Formula	Functional	Remark	Result
Ge(001)–La interface	r²SCAN with HSE06 band edges	this method failed a lab check: a barrier's change between two contacts on one III–V crystal; this method failed a lab check: a barrier's change between two nitrides or other such compounds on Si or Ge	Ec − EF at the interface 0.216 eV; EF − Ev at the interface 0.436 eV
P6222 NbSi2(10-10)/P4/mmm K2PtCl4(111) stack	r²SCAN+rVV10 with HSE06 band edges	this method failed a lab check: a barrier's change between two metals on one substrate	Ec − EF at the interface 0.980 eV; EF − Ev at the interface 2.09 eV
Im-3m Ta(110)/I4/mmm Dy2O2Te(101) stack	r²SCAN+rVV10 with HSE06 band edges	this method failed a lab check: a barrier's change between two metals on one substrate; 4f levels left out	Ec − EF at the interface -0.123 eV; EF − Ev at the interface 1.79 eV
Fd-3m LiGa(110) on I-42d ZnSnSb2(110)	r²SCAN+rVV10 with HSE06 band edges	this method failed a lab check: a barrier's change between two metals on one substrate	Ec − EF at the interface -0.0475 eV; EF − Ev at the interface 0.410 eV
GaAs(110)–ZrC interface	r²SCAN with HSE06 band edges	this method failed a lab check: a barrier's change between two contacts on one III–V crystal; this method failed a lab check: a barrier's change between two nitrides or other such compounds on Si or Ge	Ec − EF at the interface 0.424 eV; EF − Ev at the interface 0.801 eV
Fd-3m ScNi2(100)/Pmn21 AgCd2GaS4(100) stack	r²SCAN+rVV10 with HSE06 band edges	this method failed a lab check: a barrier's change between two metals on one substrate	Ec − EF at the interface 0.130 eV; EF − Ev at the interface 2.10 eV
Ir(001) in contact with HfO2(101) (tetragonal zirconia structure)	r²SCAN+rVV10 with HSE06 band edges	-	Ec − EF at the interface 3.13 eV
monolayer α-In2Se3 (octahedral In down) on TaC(100)	r²SCAN+rVV10 with HSE06 band edges	the sheet didn't stay whole; this method failed a lab check: a barrier's change between two contacts, against spectra	Ec − EF at the interface -0.452 eV; EF − Ev at the interface 1.99 eV